Calculated properties

Q: What does HSE06@PBE give for TaGaAs2Cl2 (Pm, #6) (under 1 GPa pressure)?
A: The computed E_g (direct) is 0.991 eV.

Task: estimate the PW91 result for ZrAl2PbO6 (Imm2, #44) (-4.5% biaxial strain in (010), no Poisson relaxation).
Answer: computed E_g (direct) 3.038 eV

Task: estimate the hybrid DFT (HSE06) result for InScGa2O6 (R3, #146) ((0001) in-plane biaxial strain of -2%).
Answer: computed E_g (direct) 4.770 eV

Q: What does DFT (PBEsol) give for ZnSiN2 (zinc silicon nitride) (R3m, #160)?
A: The computed E_g (direct) is 0.684 eV.